{"compound": "Cr2CAs", "space_group": "P63/mmc", "method": "DFT (r2SCAN)", "net moment [μB per atom]": 0.0}
{"compound": "thallium lead neptunium oxide (Tl2PbNp3O12)", "space_group": "R-3m, no. 166", "method": "DFT (r2SCAN)", "net moment [μB per atom]": 0.1}
{"compound": "copper nickel plutonium oxide (CuNiPuO6)", "space_group": "P42nm, no. 102", "method": "r²SCAN+U", "net moment [μB per atom]": 0.1}
{"compound": "intermetallic V6PtAl", "space_group": "Pm-3, no. 200", "method": "DFT (r2SCAN)", "net moment [μB per atom]": 0.0}